DFT results

- α-quartz SiO₂ (P3₂21, no. 154), Se_{O} defect, net spin 1 μB at charge -1 and 0 μB at charge -2, in a metastable form at charge -1: DD-r²SCAN (remark: one charge is never the lowest (negative U); such barriers missed their lab check, and real ones can be far lower) classical capture barrier from the configuration-coordinate curves (electron capture at charge -1) 1.37 eV, Marcus capture barrier (electron capture at charge -1) 1.33 eV
- baddeleyite-type HfO₂, Rh_{Hf} defect, net spin 1 μB at charge -2 and 0 μB at charge -3, in a metastable form at charge -3: DD-r²SCAN (remark: a lower electronic state was found; one vibration describes it poorly; such barriers missed their lab check, and real ones can be far lower) classical capture barrier from the configuration-coordinate curves (electron capture at charge -2) 0.13 eV, Marcus capture barrier (electron capture at charge -2) 0.08 eV
- beta-Si₃N₄, Rh_{Si} defect, net spin 1 μB at charge 0 and 2 μB at charge -1: DFT-r2SCAN (remark: from an extrapolated curve; such barriers missed their lab check, and real ones can be far lower) classical capture barrier from the configuration-coordinate curves (hole capture at charge -1) 0.55 eV
- 4H-SiC (P63mc), Cu on Si's site, on the hexagonal site of Si, net spin 3 μB at charge 0 and 2 μB at charge -1: DFT-HSE06 (remark: from an extrapolated curve; such barriers missed their lab check, and real ones can be far lower) classical capture barrier from the configuration-coordinate curves (electron capture at charge 0) 2.26 eV
- InGaZnO4 (P2/m), Tc on Ga's site, with its cations ordered, net spin 3 μB at charge +1 and 4 μB at charge 0: DFT-r2SCAN (remark: one charge would lose its carrier to a band; such barriers missed their lab check, and real ones can be far lower) classical capture barrier from the configuration-coordinate curves (electron capture at charge +1) 0.36 eV, classical capture barrier from the configuration-coordinate curves (hole capture at charge 0) 0.13 eV
- diamond cubic Si (Fd3̄m, no. 227), (S_{Si}–Sn_{Si}) defect complex, net spin 0 μB at charge +2 and 1 μB at charge +1: DFT-r2SCAN (remark: such barriers missed their lab check, and real ones can be far lower) classical capture barrier from the configuration-coordinate curves (hole capture at charge +1) 0.40 eV, Marcus capture barrier (hole capture at charge +1) 0.54 eV
- wurtzite GaN, Ru_{Ga} defect, net spin 1 μB at charge 0 and 2 μB at charge -1, in a metastable form at charge -1: DFT-HSE06 (remark: the carrier changes its orbital on the way; from an extrapolated curve; such barriers missed their lab check, and real ones can be far lower) classical capture barrier from the configuration-coordinate curves (hole capture at charge -1) 2.04 eV